Calculated properties

| formula | space group | theory | remark | energy of mixing from Al2TiO5 and Ga2TiO5 in the Cmcm structure [meV/atom] |
|---|---|---|---|---|
| monoclinic Ti₂Ga₃AlO₁₀ | #8 | r2SCAN-L | doubtful: it includes the strain energy of another functional's geometry | 4.116 |